First-principles data

TaNi5 in Cmmm was studied in DFT (PBEsol) (remark: without LO-TO splitting), where its ω_max(Γ) equals 278 1/cm.

Within r2SCAN meta-GGA, GaAl3N3As in Pm (-0.8% uniaxial strain along [100]) is found to have an a-axis lattice constant of 5.326 Å, a b of 3.326 Å, a c-axis length of 5.908 Å, a density of 4.246 g cm⁻³, an avg. NN distance r_NN of 1.959 Å and a shortest center-to-vertex distance in the N coordination polyhedron of 1.856 Å.

Li4ZrS4 in I-42m was studied in HSE06 hybrid DFT, where its formation energy equals -1.47 eV/atom.

Within r2SCAN meta-GGA, Ag5Au in Pmmm (remark: without LO-TO splitting) is found to have an ω_max(Γ) of 159 1/cm.

Within DFT (PBEsol), ScGaAlN3 in Imm2 (-0.75% uniaxial strain along [010]) is found to have a lowest q = 0 optical phonon frequency ν_opt (minus sign if imaginary) of 157.3 1/cm.

monoclinic aluminum niobate was studied in r²SCAN+D3(BJ)-ATM, where its direction-averaged optical dielectric constant equals 3.899 and its zero-frequency electronic refractive index (directional average) equals 1.975.

YZnP in P-6m2 was studied in r2SCAN meta-GGA, where its DOS within ~0.2 eV of E_F equals 0.120 states/eV per atom, its intraband plasma frequency ω_p (isotropic average) equals 1.911 eV, its bare in-plane plasma frequency ω_p,ab equals 2.019 eV, its Drude plasma energy ħω_p along the c axis equals 1.672 eV, its ρ × λ (directional average) equals 75.82 10⁻¹⁶ Ω m² and its in-plane ρλ product equals 71.53 10⁻¹⁶ Ω m².

Nb8CuAg3 in I4mm was studied in DFT (PBEsol), where its polycrystalline longitudinal elastic wave velocity v_l equals 4.788 km s⁻¹, its shear sound speed (polycrystalline) equals 1.798 km s⁻¹ and its Θ_D (elastic) equals 236.6 K.